Compound & Space group & Case & Functional & Remark & E_m(V_O) for 3D percolation (HSE06) [eV] \\
\hline
CaNi2O4 & Pbcm & ion: O, by: vacancy, directions: 3 & HSE06 (on a learned potential's structures, which DFT didn't relax again where its forces were small, with any size correction from that potential's own relaxations, and in HSE06's lattice) & here with no correction for the supercell's size & 1.85 \\
La7YAl8O24 & Pm-3m & - & HSE06 (on a learned potential's structures, which DFT didn't relax again where its forces were small, with any size correction from that potential's own relaxations, and in HSE06's lattice) & here with no correction for the supercell's size & 0.64 \\
Ac2NiO4 & I4/mmm & ion: O, by: vacancy, directions: 3 & a search for hops corrected in HSE06 (with a learned potential, which alone relaxed some or all structures) & here with no correction for the supercell's size & 0.93 \\
Tl3YO6 & Ia-3 & ion: O, by: vacancy, directions: 3 & a search for hops corrected in HSE06 (with a learned potential, which alone relaxed some or all structures) & here with no correction for the supercell's size & 0.76 \\
MoO3 & I23 & ion: O, by: vacancy, directions: 3 & a search for hops corrected in HSE06 (with a learned potential, which alone relaxed some or all structures) & - & 0.23 \\
MgCd2ZnO4 & Imma & - & HSE06 (on a learned potential's structures, which DFT didn't relax again where its forces were small, with any size correction from that potential's own relaxations, and in HSE06's lattice) & here with no correction for the supercell's size & 1.60 \\
scheelite HfGeO4 & - & ion: O, by: vacancy, directions: 3 & HSE06 (on a learned potential's structures, which DFT didn't relax again where its forces were small, with any size correction from that potential's own relaxations, and in HSE06's lattice) & - & 1.50 \\
BaCuO2 & P42/mmc & ion: O, by: vacancy, directions: 3 & a search for hops corrected in HSE06 (with a learned potential, which alone relaxed some or all structures) & - & 0.66 \\
cubic SrTiO3 & Pm-3m & ion: O, by: vacancy, directions: 3 & a search for hops corrected in HSE06 (with a learned potential, which alone relaxed some or all structures) & here with no correction for the supercell's size & 0.35 \\
SmNiO3 & R-3 & ion: O, by: vacancy, directions: 3 & a search for hops corrected in HSE06 (with a learned potential, which alone relaxed some or all structures) & - & 0.73 \\
Ba4Co3IO12 & Im-3 & ion: O, by: vacancy, directions: 3 & a search for hops corrected in HSE06 (with a learned potential, which alone relaxed some or all structures) & here with no correction for the supercell's size & 0.21 \\